DFT results

We ran rev-vdW-DF2 on an ordered monolayer of the alkene C14H28 (C-H* + R-CH=CH2 → C-CH2CH2R*, R = dodecyl) on H-saturated diamond(111) with a single H bonded to each surface C atom (3.65 molecules per nm², 1 per cell) (remark: this kind of calculation missed its lab check; such tilts were far too large) and found that its tilt of the tails from the surface normal is 51 degrees.
When a Rh interstitial (Rh_i) in corundum (Al2O3) (in its lowest form at each charge) is calculated with DFT (r2SCAN) (remark: the supercell may bias an open shell's anisotropy; not checked against measurements), the slope of the formation energy with tensile biaxial strain in the (001) plane (charge +2, Fermi level at the valence band top) is -164 meV/%, the slope of the formation energy with tensile strain under uniaxial stress along [100] (charge +2, Fermi level at the valence band top, minimum over orientations) is -85 meV/% and the slope of the formation energy with tensile strain under uniaxial stress along [100] (charge +2, Fermi level at the valence band top, maximum over orientations) is -43 meV/%.
We ran BEEF-vdW on rescaled rev-vdW-DF2 geometries on Zr in place of one Mo atom 5.2 Å below the Mo(111) surface (remark: the same calculation in rev-vdW-DF2 missed its lab check on pure metals) and found that its substitution energy (Zr taken from solid Zr, Mo returned to solid Mo) is 0.08 eV.
We ran LAK on r2SCAN geometries on an O atom (bonded to 2 In and 2 Zn; 2.76 Å from the defect) at an O vacancy (charge +2; the missing O was bonded to 2 In and 2 Zn; nearest metals Zn at 2.2 Å, Zn at 2.7 Å, In at 2.8 Å, In at 3.0 Å and Zn at 3.1 Å) in amorphous In-Zn oxide (In:Zn = 1:2) (remark: such values missed their lab check; a learned potential made the glass) and found that its quadrupole coupling C_Q of ¹⁷O is -1.64 MHz.
We ran hybrid DFT (HSE06) on a Ga–F defect pair (Ga_Ge–F_i) in Ge (in its lowest form at each charge) (remark: it may have changed its form) and found that its change in formation energy at +2% biaxial strain in the (001) plane in the most favourable orientation (charge 0) is -218 meV and its change in formation energy at +1% strain under uniaxial stress along [110] in the most favourable orientation (charge 0) is -87 meV.
We ran r2SCAN on r2SCAN+rVV10 geometries on reacted SiMe3Cl (split into C3H9Si (on O) and Cl (on Hf)) on clean amorphous HfO2 (coverage 0.84 per nm²) (remark: one small patch, and a learned potential made the glass; other products may be lower) and found that its shift of the vacuum level by the adsorbate (relative to the adsorbate-free surface) is -0.14 eV.
When the recoil ejection of O from the surface of (0001) surface of ruthenium, initially bare, with 7.9 oxygen atoms added per square nanometer (kick along the outward normal to the O atom, which has 3 O-Ru bonds to the surface and is outermost, 0.76 nm² cell at 0 K, one trajectory after a recoil of 5.819 eV) is calculated with r2SCAN molecular dynamics, the force pulling the O back (at 6.74 fs) is 4.77 eV/Å, the force pulling the O back (at 15.64 fs) is 3.14 eV/Å, the force pulling the O back (at 29.13 fs) is 1.16 eV/Å, the force pulling the O back (at 43.7 fs) is 0.60 eV/Å and the force pulling the O back (at 67.7 fs) is 0.21 eV/Å.
We ran RPBE//rev-vdW-DF2 on SiH2Cl adsorbed on Cl-precovered (8.9 nm⁻²) Si-terminated Mo3Si(110) (1.35 nm² cell) (remark: the same calculation in rev-vdW-DF2 missed its lab check on clean surfaces) and found that its formation energy (against SiH4(g), HCl(g) and H2(g)) is 1.17 eV and its change in adsorption energy from the clean surface (positive if weaker) is 2.52 eV.